DFT results

We ran LAK on r2SCAN geometries on an O atom (bonded to 2 In and 1 Ga at 1.83 to 2.13 Å) in amorphous InGaZnO4 of low density (4.75 g/cm³) (defect-free, quenched sample 8) (remark: such values missed their lab check; a learned potential made the glass) and found that its C_Q(¹⁷O) is 3.79 MHz.